DFT results

Calculations on orthorhombic CuBiSe<sub>2</sub> in Pnma with r2SCAN shifted to the HSE06 gap with spin–orbit coupling yield a calculated absorption onset relative to the band gap of 0.15 eV, a direct absorption edge (α = 10 μm⁻¹) of 1.21 eV, a direct optical absorption coefficient α at λ = 589 nm of 46 per μm and a photovoltaic efficiency limit of a 0.5 μm film from direct optical transitions of 24.4 %.
Calculations on Ta3SeBr6Cl in P3m1 with r2SCAN+rVV10 shifted to the HSE06 gap yield a calculated absorption onset relative to the band gap of 0.00 eV, a direct absorption edge (α = 10 μm⁻¹) of 1.86 eV, a direct optical absorption coefficient α at λ = 589 nm of 4.9 per μm and a photovoltaic efficiency limit of a 0.5 μm film from direct optical transitions of 29.7 %.
Calculations on tetragonal MnRb<sub>4</sub>SbCl<sub>12</sub> in P4/mmm with r2SCAN+U+rVV10 shifted to the HSE06 gap yield a calculated absorption onset relative to the band gap of 0.16 eV, a direct absorption edge (α = 10 μm⁻¹) of 2.46 eV, a direct optical absorption coefficient α at λ = 589 nm of 0.16 per μm and a photovoltaic efficiency limit of a 0.5 μm film from direct optical transitions of 17.2 %.
Calculations on MnAl$_{2}$H$_{5}$ (manganese aluminum hydride) in I4mm with r2SCAN shifted to the HSE06 gap yield a calculated absorption onset relative to the band gap of 1.20 eV, a direct absorption edge (α = 10 μm⁻¹) of 2.68 eV, a direct optical absorption coefficient α at λ = 589 nm of 0.00 per μm and a photovoltaic efficiency limit of a 0.5 μm film from direct optical transitions of 5.9 %.